Simulation summary

At the ωB97X-D3(BJ) level, the transition state of the gas-phase ligand exchange Sb(N(CH3)2)3 + AlH3 → SbH(N(CH3)2)2 + AlH2(N(CH3)2) (singlet path) shows a Sb-N distance (breaking bond) of 2.42 Å, a Sb-N Mayer bond order (breaking bond) of 0.36, a Al-H distance (breaking bond) of 1.71 Å, a Al-H Mayer bond order (breaking bond) of 0.47, a Sb-H distance (forming bond) of 1.95 Å and a Sb-H Mayer bond order (forming bond) of 0.43.